Simulation summary

CaTaNbCo3 (space group I4/mmm, tetragonal)
functional: PBEsol
magnetic moment per atom: 0.20 μB/atom

LaPt4NiGa2 (space group R-3m, rhombohedral)
functional: PBEsol
formation enthalpy: -0.67 eV/atom

Y3Sc3Ga2N8 (space group R3m, rhombohedral)
functional: PBEsol
hole eff. mass (directional harmonic avg.): 0.581 m₀

C5H8BrIN2OSe (space group P-1)
functional: r2SCAN+D3(BJ)
mean atomic volume: 13.3 Å³ per atom

Ni2Cu2Al3 (space group I4mm, tetragonal), under biaxial strain of +2.4% in the (001) plane
functional: PET-MAD-S 1.6 (machine-learned potential)
mean atomic volume: 12.3 Å³ per atom

potassium uranate (space group I4/mmm, tetragonal)
functional: r2SCAN+D3(BJ)
lowest optical-branch frequency at the BZ center (negative for an imaginary mode): 102.9 1/cm
mean clamped-ion dielectric constant: 3.579
isotropically averaged refractive index n(λ → ∞): 1.892
birefringence n∥ − n⊥ relative to the optic axis: -0.241

arsenic pentachloride (space group C2/m, monoclinic), at a pressure of 0.5 GPa
functional: r2SCANh
calculated smallest direct gap: 2.243 eV

Pb4CdS3Se2 (space group R3m, rhombohedral), (11-20) plane strained biaxially by +1.5%, remaining dimensions unchanged
functional: HSE06
calculated band gap Eg: 1.15 eV